r²SCAN run on fluorinated monoclinic HfO₂(-111) with 18.3 × 10¹⁴ F atoms/cm², one impact of a neutral 25 eV Ne atom, normal incidence, impact parameter 1.14 Å to F (1.0 Å above the top) and 1.30 Å to Hf (0.5 Å below the top), slab at 0 K (remark: not checked against measurements; one trajectory, not a mean) finished: lasting energy change (of the relaxed slab holding the Ne and whatever left it, at rest, over the untouched slab and the free projectile) = 2.74 eV
r²SCAN run on bare Si(100), with buckled dimers (p(2×2)), one impact of a neutral 50 eV Ar atom, incident at 30° from the normal, on a line that passes 0.69 Å from Si at the top and 1.27 Å from Si 1.4 Å below the top, slab at 0 K (remark: not checked against measurements; not converged with the k-mesh; one trajectory, not a mean) finished: lasting energy change (of the relaxed slab and whatever left it, at rest, over the untouched slab and the free projectile) = 9.08 eV